Computed values

PBEsol predicts that the band of the N-H stretch of weakly hydrogen-bonded NH bonded to Hf and Si (one mode per cell) at the reacting site after the step N-Hf(NH2)(NEtMe)2* + NH3 → N-Hf(NH2)2(NEtMe)* + HNEtMe (earlier: Hf(NEtMe)4 binds at N-H and loses NEtMe as HNEtMe, then NH3 replaces the grafted group's NEtMe with NH2, releasing HNEtMe) on β-Si<sub>3</sub>N<sub>4</sub>(0001) functionalized with NH<sub>2</sub> at 6.0/nm² and NH at 6.0/nm² (1.5 nm² cell) (remark: not checked against measurements; the product may have lower forms; rough, from few k-points) has an infrared intensity per cell, sum of the two in-plane polarizations of 70 km/mol.

r2SCAN+rVV10 predicts that the band of the Zr-N stretch of N bonded to two C and Zr (mixed with the rock of CH3 bonded to N; one mode per cell) at the reacting site after the step Hf-O-H* + Zr(NMe2)4 → Hf-O-Zr(NMe2)3* + HNMe2 (earlier: HfCl4 binds at O-H and loses Cl as HCl, then H2O replaces the grafted group's Cl with OH, releasing HCl (three times)) on hydroxylated α-cristobalite SiO<sub>2</sub>(101) (single silanols, 4.9 OH/nm²) (1.6 nm² cell) (remark: not checked against measurements; the product may have lower forms) has an out-of-plane IR intensity per cell of 11 km/mol.

r2SCAN+rVV10 predicts that the band of the Si-H stretch of SiH bonded to three Si (mixed with the As-H stretch of AsH2 bonded to Si; 3 modes per cell) at the reacting site after the step AsH3(g) → AsH2* + H* (at two bonded surface atoms (bare Si and bare Si)) on otherwise hydrogen-terminated Si(110) surface (1.3 nm² cell) (remark: not checked against measurements; the product may have lower forms) has an out-of-plane IR intensity per cell of 20 km/mol.

PBEsol gives the band of the symmetric Mo-F stretch of F bonded to Mo (one mode per cell) at the reacting site after the step O-H* + MoF6 → O-MoF5* + HF on hydroxylated (-111)-oriented monoclinic HfO<sub>2</sub> surface with 2.3 × 10¹⁴ terminal and 2.3 × 10¹⁴ bridging OH per cm² (1.3 nm² cell) (remark: not checked against measurements; other bonds also changed, which the equation doesn't show; the product may have lower forms) an out-of-plane IR intensity per cell of 70 km/mol.

r2SCAN+rVV10 predicts that the band of the antisymmetric Si-Cl stretch of Cl bonded to Si (3 modes per cell) at the reacting site before the step O-Si(SiCl3)Cl2* + H2O → O-Si(SiCl3)Cl(OH)* + HCl (earlier: Si2Cl6 binds at O-H and loses Cl as HCl; SiCl3 = trichlorosilyl) on amorphous InGaZnO4 with 6.9 OH per nm² (1.2 nm² cell) (remark: not checked against measurements; one small patch, and a learned potential made the glass) has an out-of-plane IR intensity per cell of 56 km/mol.